Calculated properties

Formula, System, Functional, Remark, Result
bond scission of adsorbed BBB that gives B2* and B* on molybdenum (110), -, harmonic transition-state theory on rev-vdW-DF2, this method missed its lab check on barriers; a much lower path may exist, "log10 kf(200 °C) in s⁻¹ 0.3; log10 kf(300 °C) in s⁻¹ 2.6; log10 kf(400 °C) in s⁻¹ 4.2; log10(k_rev/s⁻¹) at 300 °C, per site at unit coverages 8.5"
dissociation of adsorbed RhCl(CO)2 into adsorbed Rh(CO)2 and Cl on NH-precovered Rh(111) (4.0 NH per nm²), 1.01 nm² cell, harmonic transition-state theory on optB88-vdW//rev-vdW-DF2, "the same calculation in rev-vdW-DF2 missed its lab check on clean surfaces' barriers; may be too fast, as any rise to the separated fragments isn't counted", "log10 kf(200 °C) in s⁻¹ 7.7; log10 kf(300 °C) in s⁻¹ 8.7; log10 kf(400 °C) in s⁻¹ 9.4; log10 of the probability of reaction per impinging gas molecule at 300 °C, provided the layer does not block it 0.0"
"CH3OH* → CH2OH* + H* on C49 TiSi2(021) (Si-terminated, a < c < b setting)", -, harmonic transition-state theory on rev-vdW-DF2, this method missed its lab check on barriers, "log10 kf(200 °C) in s⁻¹ -0.1; log10 kf(300 °C) in s⁻¹ 1.9; log10 kf(400 °C) in s⁻¹ 3.3; log10(k_rev/s⁻¹) at 300 °C, per site at unit coverages -2.8; reactive sticking coefficient at 300 °C (log10) -10.0"
reaction H2* + F* → HF* + H* on Al-terminated γ-TiAl(110), -, harmonic transition-state theory on rev-vdW-DF2, "this method missed its lab check on barriers; only an estimate, as no saddle converged", "log10 of the site-normalized forward rate constant in s⁻¹ at unit coverages, 200 °C -1.8; log10 of the site-normalized forward rate constant in s⁻¹ at unit coverages, 300 °C 0.4; log10 of the site-normalized forward rate constant in s⁻¹ at unit coverages, 400 °C 2.0; log10(k_rev/s⁻¹) at 300 °C, per site at unit coverages 8.4"
reaction OCHNCHO* + O* → OCHNCO* + OH* on the Cu(111) surface, -, harmonic transition-state theory on RPBE//rev-vdW-DF2, -, "log10 of the site-normalized forward rate constant in s⁻¹ at unit coverages, 200 °C -3.5; log10 of the site-normalized forward rate constant in s⁻¹ at unit coverages, 300 °C -0.6; log10 of the site-normalized forward rate constant in s⁻¹ at unit coverages, 400 °C 1.5; log10(k_rev/s⁻¹) at 300 °C, per site at unit coverages 2.1"
reaction Ru(cymene)(chd)* → Ru(cyclo[C(CH(CH3)2)CHCHC(CH2)CHCH])(chd)* + H* on Ru(0001), "chd: 1,3-cyclohexadiene, cymene: p-cymene", harmonic transition-state theory on optB88-vdW//rev-vdW-DF2, the same calculation in rev-vdW-DF2 missed its lab check on barriers, "log10 kf(200 °C) in s⁻¹ 9.7; log10 kf(300 °C) in s⁻¹ 10.3; log10 kf(400 °C) in s⁻¹ 10.7; log10(k_rev/s⁻¹) at 300 °C, per site at unit coverages -13.3; reactive sticking coefficient at 300 °C (log10) 0.0"
the reaction SiBr2Cl2* → SiBrCl2* + Br* on Si-terminated TaSi2(10-12), -, harmonic transition-state theory on r2SCAN+rVV10//rev-vdW-DF2, the same calculation in rev-vdW-DF2 missed its lab check on barriers, "log10 kf(200 °C) in s⁻¹ 7.9; log10 kf(300 °C) in s⁻¹ 8.7; log10 kf(400 °C) in s⁻¹ 9.3; log10(k_rev/s⁻¹) at 300 °C, per site at unit coverages -2.8; reactive sticking coefficient at 300 °C (log10) -4.4"
the reaction CH2CHCH* → CHCHCH* + H* on Ni/Si-terminated NiSi(111), -, harmonic transition-state theory on rev-vdW-DF2, this method missed its lab check on barriers, "log10 kf(200 °C) in s⁻¹ 5.8; log10 kf(300 °C) in s⁻¹ 7.1; log10 kf(400 °C) in s⁻¹ 8.0; log10(k_rev/s⁻¹) at 300 °C, per site at unit coverages 3.5"
the reaction CH3F* → CH3* + F* on Si-terminated CoSi2(111), -, harmonic transition-state theory on optB88-vdW//rev-vdW-DF2, "the same calculation in rev-vdW-DF2 missed its lab check on barriers; only an estimate, as no saddle converged", "log10 kf(200 °C) in s⁻¹ 9.5; log10 kf(300 °C) in s⁻¹ 10.1; log10 kf(400 °C) in s⁻¹ 10.5; log10(k_rev/s⁻¹) at 300 °C, per site at unit coverages -5.1; reactive sticking coefficient at 300 °C (log10) -2.0"
the reaction CH3Cl* → CH3* + Cl* on Si-terminated tetragonal MoSi2(112), -, harmonic transition-state theory on RPBE//rev-vdW-DF2, -, "log10 kf(200 °C) in s⁻¹ 4.2; log10 kf(300 °C) in s⁻¹ 5.5; log10 kf(400 °C) in s⁻¹ 6.5; log10(k_rev/s⁻¹) at 300 °C, per site at unit coverages -14.3; reactive sticking coefficient at 300 °C (log10) -9.8"
surface reaction ScI3* + H* ⟶ ScI2* + HI* on the Al/Sc-terminated Al3Sc(111) slab, -, harmonic transition-state theory on optB88-vdW//rev-vdW-DF2, "the same calculation in rev-vdW-DF2 missed its lab check on barriers; no saddle, and the path may rise further", "log10 of the site-normalized forward rate constant in s⁻¹ at unit coverages, 200 °C -13.0; log10 of the site-normalized forward rate constant in s⁻¹ at unit coverages, 300 °C -8.2; log10 of the site-normalized forward rate constant in s⁻¹ at unit coverages, 400 °C -4.8"
bond scission of adsorbed CH3CH2CHC that gives CH2CH2CHC* and H* on iridium (211), -, harmonic transition-state theory on RPBE//rev-vdW-DF2, -, "log10 kf(200 °C) in s⁻¹ 7.5; log10 kf(300 °C) in s⁻¹ 8.3; log10 kf(400 °C) in s⁻¹ 8.9; log10(k_rev/s⁻¹) at 300 °C, per site at unit coverages 8.1"
reaction Cu(dmap)2* → Cu(dmap)* + dmap* on Al-terminated θ-CuAl2(001) precovered with 1.6 dmap per nm², "1.83 nm² cell, dmap: 1-dimethylamino-2-propoxide", harmonic transition-state theory on optB88-vdW//rev-vdW-DF2, "the same calculation in rev-vdW-DF2 missed its lab check on clean surfaces' barriers; the layer rearranges into a higher form than its reference, and a lower one may exist; the surface itself rearranges; the barrier may be far too high, as the top wasn't joined to the reactant; no saddle, as the path falls straight to the products; may be too fast, as any rise to the separated fragments isn't counted", log10 kf(200 °C) in s⁻¹ 4.1; log10 kf(300 °C) in s⁻¹ 5.5; log10 kf(400 °C) in s⁻¹ 6.4
scission of surface-bound AlH(CH3)2Cl into surface-bound AlH(CH3)Cl and CH3 on the Al/Ir termination of IrAl(110), -, harmonic transition-state theory on rev-vdW-DF2, "this method missed its lab check on barriers; a bond is so stretched that an adsorbate may be little more than its pieces; the barrier may be far too high, as the path may not begin at the reactant's lowest pose; no saddle, as the path falls straight to the products", "log10 kf(200 °C) in s⁻¹ 11.5; log10 kf(300 °C) in s⁻¹ 11.8; log10 kf(400 °C) in s⁻¹ 12.0; log10(k_rev/s⁻¹) at 300 °C, per site at unit coverages 7.2"
bond scission of adsorbed HCO that gives CO* and H* on tungsten (110), -, harmonic transition-state theory on RPBE//rev-vdW-DF2, -, "log10 kf(200 °C) in s⁻¹ 6.4; log10 kf(300 °C) in s⁻¹ 7.7; log10 kf(400 °C) in s⁻¹ 8.7; log10(k_rev/s⁻¹) at 300 °C, per site at unit coverages 4.7"
surface reaction Si2H6(ads) + I(ads) → SiH3SiH2(ads) + HI(ads) on Si-terminated HfSi(210) (lattice parameters b < c < a), -, harmonic transition-state theory on RPBE//rev-vdW-DF2, -, "log10 of the site-normalized forward rate constant in s⁻¹ at unit coverages, 200 °C -1.2; log10 of the site-normalized forward rate constant in s⁻¹ at unit coverages, 300 °C 1.5; log10 of the site-normalized forward rate constant in s⁻¹ at unit coverages, 400 °C 3.3; log10(k_rev/s⁻¹) at 300 °C, per site at unit coverages 8.7"